Simulation summary

According to PBEsol on r2SCAN+rVV10 geometries, a free-standing (111) film of 6 cation layers cut from monoclinic (P21/c) HfO2 (bare, doped with 2 Al for Hf and 1 O vacancy per 49 Å² cell, dopants in the outermost cation layer) (remark: the same calculation in r2SCAN+rVV10 missed its lab check) has a segregation energy E_seg relative to the slab centre (negative = favourable) of -0.831 eV per Al.